Calculated properties

formula, case, functional, remark, result
N dangling bond (backed by two Si) with added H near the interface of SiO2 on Si3N4 (model 2), "z = 1.2 Å into amorphous Si3N4, with z = 0 at interface 2", HSE06, one site in one model, "net spin moment (charge state +1) 1 μB; largest Hirshfeld spin of one atom, on Si (charge state +1) 0.62 μB"
the gas-phase addition Ta((CH3)3CN)(N(CH3)2)3 + SiH4 → TaH(SiH3NC(CH3)3)(N(CH3)2)3, -, ωB97X-D3(BJ), -, "Si-H distance (broken bond, in the product) 3.47 Å; Si-H Mayer bond order (broken bond, in the product) 0.00; Ta-H distance (new bond in the product) 1.78 Å; Ta-H Mayer bond order (new bond in the product) 0.99; Si-N distance (new bond in the product) 1.71 Å; Si-N Mayer bond order (new bond in the product) 1.05"